Simulation summary

Within MACE-MPA-0+D3(BJ) (machine-learned potential), cubic zinc sulphide (110) (7.7 Å slab) is found to have a surface energy of 0.7 J/m².
BiSbTe2Se (space group R3m) was studied in r²SCAN+rVV10, where its hole mass (harmonic mean over directions) equals 0.069 m_e.